DFT results

Compound & System & Functional & Remark & Difference in gas-referenced transition-state energy between the covered and clean surfaces (covered − clean) [eV] \\
\hline
reaction Ir(C2H4)2(acac)* → Ir(C2H4)(acac)* + C2H4* on Ir(111) precovered with 15.5 Zn per nm² & 1.61 nm² cell, acac: acetylacetonate & RPBE//rev-vdW-DF2 & it binds differently on the clean surface; the clean surface's value is doubtful & 1.05 \\
N2O* dissociating to NO* + N* on Ru(0001) at 3.1 Me-amd/nm² & 1.59 nm² cell, Me-amd: N,N'-dimethylacetamidinate & r2SCAN+rVV10//rev-vdW-DF2 & the same calculation in rev-vdW-DF2 missed its lab check on clean surfaces' barriers; the clean surface's cell may differ in width & 0.15 \\
the reaction (CH3)3CNH2* → (CH3)3CNH* + H* on Mo(110) precovered with 2.3 acac per nm² & 1.75 nm² cell, acac: acetylacetonate & rev-vdW-DF2 & this method missed its lab check on clean surfaces' barriers; the layer has a lower arrangement that the search missed; the barrier may be too high, as the path starts above the reactants' lowest state; the clean surface's cell may differ in width & 0.82 \\
the reaction Ti(CH3CH(CH3)O)4* → Ti(CH3CH(CH3)O)3* + CH3CH(CH3)O* on Si-terminated C54-TiSi2(111) precovered with 7.7 Cl per nm² & 1.82 nm² cell & optB88-vdW//rev-vdW-DF2 & the same calculation in rev-vdW-DF2 missed its lab check on clean surfaces' barriers; the surface itself rearranges; the layer rearranges into a higher form than its reference, and a lower one may exist; may include a further rebuilding of the surface; it binds differently on the clean surface & 0.47 \\
SiH2Cl2* → SiHCl2* + H* on the Si-terminated tetragonal WSi2(112) surface with 4.0 N(CH3)2/nm² preadsorbed & 1.24 nm² cell & optB88-vdW//rev-vdW-DF2 & the same calculation in rev-vdW-DF2 missed its lab check on clean surfaces' barriers; the barrier may be too high, as the path starts above the reactants' lowest state; it binds differently on the clean surface & 0.67 \\
reaction Rh(EtCp)(cod)* + O* → Rh(cyclo[CH2CH2CHCHCH2CHCHCH])(EtCp)* + OH* on Rh(111) precovered with 7.6 O per nm² & 1.57 nm² cell, cod: 1,5-cyclooctadiene & optB88-vdW//rev-vdW-DF2 & the same calculation in rev-vdW-DF2 missed its lab check on clean surfaces' barriers; the layer has a lower arrangement that the search missed; the layer rearranges into a higher form than its reference, and a lower one may exist; the search may have missed a lower arrangement of the layer; it binds differently on the clean surface; the clean surface's cell may differ in width & 0.34 \\
cleavage of adsorbed Rh(CH2CHCH2)(CO)2 to adsorbed Rh(CH2CHCH2)(CO) plus adsorbed CO on Si-terminated MnP-type RhSi(011) (b < a < c) precovered to 12.6 Si per nm² & 1.58 nm² cell & RPBE//rev-vdW-DF2 & the barrier may be too high, as the path starts above the reactants' lowest state; the search may have missed a lower arrangement of the layer; the clean surface's value is doubtful & 1.22 \\
the reaction Ni(iPr-amd)2* → Ni(CH3CH(CH2)NC(CH3)NCH(CH3)CH3)(iPr-amd)* + H* on Al/Ni-terminated NiAl(110) precovered with 8.5 H per nm² & 1.64 nm² cell, iPr-amd: N,N'-diisopropylacetamidinate & optB88-vdW//rev-vdW-DF2 & the same calculation in rev-vdW-DF2 missed its lab check on clean surfaces' barriers; the barrier may be too low, as DFT didn't follow the whole path; the clean surface was searched harder than the layer & 0.57 \\
fragmentation of surface-bound SiH3N(CH3)2 into N(CH3)2 and SiH3 adsorbates on Si-terminated CoSi2(111) after preadsorption of 5.4 × 10¹⁴ Co atoms/cm² & 1.12 nm² cell & RPBE//rev-vdW-DF2 & it binds differently on the clean surface; the clean surface's value is doubtful & -1.11 \\
transfer of one hydrogen atom from SiHCl3* to the surface, leaving SiCl3*, on CoSi(100) (Co/Si-terminated, 3.4 preadsorbed CO/nm²) & 1.17 nm² cell & rev-vdW-DF2 & this method missed its lab check on clean surfaces' barriers; an earlier saddle may be higher; the clean surface's value is doubtful & 0.21 \\
reaction Si2Cl6* → 2 SiCl3* on Si-terminated tetragonal MoSi2(112) precovered with 1.8 C6H6 per nm² & 1.65 nm² cell & rev-vdW-DF2 & this method missed its lab check on clean surfaces' barriers; the clean surface's value is doubtful; only an estimate, as no saddle converged; the clean surface's cell may differ in width; further bonds break past the saddle & 0.38 \\
surface reaction Si2Cl6(a) → 2 SiCl3(a) on Si-terminated TaSi2 (10-12) precovered with 17.7 Ta per square nanometre & 1.53 nm² cell & optB88-vdW//rev-vdW-DF2 & the same calculation in rev-vdW-DF2 missed its lab check on clean surfaces' barriers; the layer has a lower arrangement that the search missed; only an estimate, as no saddle converged; a reactant or product has no intact minimum; it binds differently on the clean surface & -1.91 \\